- w-aluminum nitride, Li-on-Al substitution (LiAl), charge -1, spin 1/2, about C3v symmetry, nucleus: Al with 4 N at 1.82 to 1.92 Å, 3.77 Å from the atom with the most spin, mean of 6 alike: PBEsol on HSE06 geometries (remark: the isotropic part lacks core polarization) ²⁷Al isotropic hyperfine coupling constant -2.73 MHz, b(²⁷Al) = (A∥ − A_iso)/2 0.25 MHz
- theta-Al2O3 (C2/m), F on O's site next to a vacancy of O, charge 0, spin 1/2, on the O site with 3 Al at a mean 1.83 Å and the O site with 3 Al at a mean 1.79 Å, about C1 symmetry, nucleus: Al with 5 O at 1.88 to 2.04 Å, 2.84 Å from the atom with the most spin: PBEsol on HSE06 geometries (remark: the isotropic part lacks core polarization) ²⁷Al isotropic hyperfine coupling constant 565 MHz, b(²⁷Al) = (A∥ − A_iso)/2 18.0 MHz